Simulation summary

formula & case & functional & remark & mean bond length of Ba [Å] & shortest bond of Ba [Å] & effective coordination number of Ba & largest displacement of Ba from its ideal site [Å] & mean bond length of La [Å] & shortest bond of La [Å] \\
\hline
(La, Ga) co-substituted perovskite BaTiO$_3$ (1 La on Ba sites and 1 Ga on Ti sites per 8 formula units) & one SQS realization, zero-stress geometry, s.g. R3m & r²SCAN+rVV10 & not checked against measurements & 2.824 & 2.755 & 11.9 & 0.08 & 2.708 & 2.574 \\